When S4Sc2Sr (space group I422) (on the lattice of SrAl2S4) is calculated with DFT-PBEsol, the elastic constant C44 is -34.09 GPa. We ran MACE-MPA-0 (machine-learned potential) on AsLaPt (space group I4_1md) and found that its elastic constant C44 is 18.40 GPa, its Poisson's ratio (Hill average) is 0.370, its longitudinal speed of sound in a polycrystal is 3.696 km/s, its transverse speed of sound in a polycrystal is 1.677 km/s and its elastic Debye temperature is 197.6 K. When AlCr2O6Sc (space group R3) is calculated with rigid-ion Morse (force field), the elastic constant C44 is 119.9 GPa, the Poisson's ratio (Hill average) is 0.295, the longitudinal speed of sound in a polycrystal is 9.290 km/s, the transverse speed of sound in a polycrystal is 5.007 km/s and the elastic Debye temperature is 773.9 K. We ran PET-MAD-S 1.6 (machine-learned potential) on BaGaSiF (space group P4/nmm) and found that its elastic constant C44 is 28.28 GPa, its Poisson's ratio (Hill average) is 0.308, its longitudinal speed of sound in a polycrystal is 4.133 km/s, its transverse speed of sound in a polycrystal is 2.179 km/s and its elastic Debye temperature is 259.3 K. We ran PET-OMAD-S (machine-learned potential) on BGaZr4 (space group P4/mcc) and found that its elastic constant C44 is 64.10 GPa, its Poisson's ratio (Hill average) is 0.311, its longitudinal speed of sound in a polycrystal is 4.861 km/s, its transverse speed of sound in a polycrystal is 2.544 km/s and its elastic Debye temperature is 324.5 K. We ran SevenNet-l3i5 (machine-learned potential) on Ti2FeAuCo2Al2 (space group P-4m2) (remark: not the ground state; doubtful: it relaxed to a cell whose proportions differ from the given one's by over 8%) and found that its elastic constant C44 is 64.84 GPa, its Poisson's ratio (Hill average) is 0.359, its longitudinal speed of sound in a polycrystal is 5.053 km/s, its transverse speed of sound in a polycrystal is 2.371 km/s and its elastic Debye temperature is 335.2 K. When Na3AsSe3 (space group R3c) is calculated with SevenNet-l3i5 (machine-learned potential), the elastic constant C44 is 7.05 GPa, the Poisson's ratio (Hill average) is 0.332, the longitudinal speed of sound in a polycrystal is 2.685 km/s, the transverse speed of sound in a polycrystal is 1.348 km/s and the elastic Debye temperature is 151.0 K. When Mo15Ta (space group Pm-3m) is calculated with DFT-PBEsol (remark: doubtful), the elastic constant C44 is 107.7 GPa. When LaPdSr3 (space group I4mm) is calculated with DFT-r2SCAN, the elastic constant C44 is 11.64 GPa, the Poisson's ratio (Hill average) is 0.250, the longitudinal speed of sound in a polycrystal is 2.857 km/s, the transverse speed of sound in a polycrystal is 1.649 km/s and the elastic Debye temperature is 153.9 K. When UPtSb (space group P63/mmc) is calculated with MACE-MPA-0 (machine-learned potential), the elastic constant C44 is 44.47 GPa and the Poisson's ratio (Hill average) is 0.403. We ran PET-MAD-S 1.6 (machine-learned potential) on Au2InZr3 (space group P4/mmm) and found that its elastic constant C44 is 57.68 GPa, its Poisson's ratio (Hill average) is 0.359, its longitudinal speed of sound in a polycrystal is 3.698 km/s, its transverse speed of sound in a polycrystal is 1.734 km/s and its elastic Debye temperature is 212.9 K. We ran EAM (force field) on Ta3Co2Cu (space group P4/mmm) (remark: doubtful: it relaxed to a cell whose proportions differ from the given one's by over 8%) and found that its elastic constant C44 is 122.0 GPa, its Poisson's ratio (Hill average) is 0.374, its longitudinal speed of sound in a polycrystal is 3.580 km/s, its transverse speed of sound in a polycrystal is 1.605 km/s and its elastic Debye temperature is 223.8 K. When manganese monosilicide (space group Pm-3m) is calculated with DFT (LDA), the elastic constant C44 is 142.2 GPa, the Poisson's ratio (Hill average) is 0.295, the longitudinal speed of sound in a polycrystal is 7.886 km/s, the transverse speed of sound in a polycrystal is 4.255 km/s and the elastic Debye temperature is 647.7 K. When MnSi (phase not stated) is measured, the Debye temperature is 660 K (from elastic constants, calculated from measured elastic constants). We ran PET-OMat-S (machine-learned potential) on Ag4CoY5 (space group P4/mmm) and found that its elastic constant C44 is 30.96 GPa, its Poisson's ratio (Hill average) is 0.330, its longitudinal speed of sound in a polycrystal is 3.895 km/s, its transverse speed of sound in a polycrystal is 1.963 km/s and its elastic Debye temperature is 230.2 K. When WNi4 (space group I4/m) is calculated with MACE-MPA-0 (machine-learned potential), the elastic constant C44 is 133.2 GPa, the Poisson's ratio (Hill average) is 0.314, the longitudinal speed of sound in a polycrystal is 5.499 km/s, the transverse speed of sound in a polycrystal is 2.863 km/s and the elastic Debye temperature is 419.4 K. We ran PET-OMat-S (machine-learned potential) on Cl6MgNa2Sn (space group R3) and found that its elastic constant C44 is 12.98 GPa, its Poisson's ratio (Hill average) is 0.327, its longitudinal speed of sound in a polycrystal is 4.047 km/s, its transverse speed of sound in a polycrystal is 2.052 km/s and its elastic Debye temperature is 230.9 K. When FeCo4Pt (space group F-43m) (on the lattice of NbCo4Pt) is calculated with DFT-r2SCAN, the elastic constant C44 is 65.14 GPa, the largest spin moment on one atom is 3.205 μB, the Poisson's ratio (Hill average) is 0.337, the longitudinal speed of sound in a polycrystal is 4.798 km/s, the transverse speed of sound in a polycrystal is 2.381 km/s and the elastic Debye temperature is 342.1 K. We ran MACE-MPA-0 (machine-learned potential) on CuPd3Sb6Sn2 (space group R-3) and found that its elastic constant C44 is 15.73 GPa, its Poisson's ratio (Hill average) is 0.401, its longitudinal speed of sound in a polycrystal is 3.374 km/s, its transverse speed of sound in a polycrystal is 1.371 km/s and its elastic Debye temperature is 161.3 K. When MgPb2S5Sn2 (space group R-3m) is calculated with PET-OMAD-S (machine-learned potential), the elastic constant C44 is 46.08 GPa, the Poisson's ratio (Hill average) is 0.295, the longitudinal speed of sound in a polycrystal is 4.010 km/s, the transverse speed of sound in a polycrystal is 2.160 km/s and the elastic Debye temperature is 251.7 K. When Fe7V6 (space group R-3m) is calculated with PET-OMat-S (machine-learned potential), the elastic constant C44 is 75.31 GPa, the Poisson's ratio (Hill average) is 0.285, the longitudinal speed of sound in a polycrystal is 6.188 km/s, the transverse speed of sound in a polycrystal is 3.394 km/s and the elastic Debye temperature is 492.3 K. We ran SevenNet-0 (machine-learned potential) on AgCoSn6 (space group R-3) and found that its elastic constant C44 is 6.98 GPa, its Poisson's ratio (Hill average) is 0.439, its longitudinal speed of sound in a polycrystal is 3.129 km/s, its transverse speed of sound in a polycrystal is 1.035 km/s and its elastic Debye temperature is 119.8 K. We ran MACE-MPA-0 (machine-learned potential) on C5Nb4 (space group I4/m) and found that its elastic constant C44 is 99.09 GPa, its Poisson's ratio (Hill average) is 0.267, its longitudinal speed of sound in a polycrystal is 7.423 km/s, its transverse speed of sound in a polycrystal is 4.188 km/s and its elastic Debye temperature is 598.4 K. We ran rev-vdW-DF2 on chromium dioxide (space group R3m) and found that its elastic constant C44 is 10.30 GPa and its Poisson's ratio (Hill average) is 0.269. We ran MACE-MPA-0 (machine-learned potential) on Sr2RhCdN (space group P4/mmm) (on the lattice of Sr2RhZnN) and found that its elastic constant C44 is 27.39 GPa, its Poisson's ratio (Hill average) is 0.294, its longitudinal speed of sound in a polycrystal is 3.970 km/s, its transverse speed of sound in a polycrystal is 2.144 km/s and its elastic Debye temperature is 250.6 K.